Calculated properties

r2SCAN run on MgIn8Ga2 (#65) finished: reflectance at a wavelength of 450 nm = 89 %, reflectance at a wavelength of 550 nm = 89 %, reflectance at a wavelength of 633 nm = 89 %, reflectance at a wavelength of 650 nm = 89 %
r2SCAN run on Ca3Pd8Au (#160) finished: reflectance at a wavelength of 450 nm = 51 %, reflectance at a wavelength of 550 nm = 56 %, reflectance at a wavelength of 633 nm = 59 %, reflectance at a wavelength of 650 nm = 60 %
r2SCAN run on LaPdAgIn (#160) finished: reflectance at a wavelength of 450 nm = 38 %, reflectance at a wavelength of 550 nm = 44 %, reflectance at a wavelength of 633 nm = 52 %, reflectance at a wavelength of 650 nm = 55 %
r2SCAN run on Cu3Co3S8 (#166) finished: reflectance at a wavelength of 450 nm = 45 %, reflectance at a wavelength of 550 nm = 47 %, reflectance at a wavelength of 633 nm = 43 %, reflectance at a wavelength of 650 nm = 42 %